DFT results

[DFT (PBEsol)] Al (space group R-3m): near-Fermi-level density of states (DOS, window half-width ≈ 0.2 eV) = 0.414 states/eV per atom, average v_F = 12.46 10⁵ m/s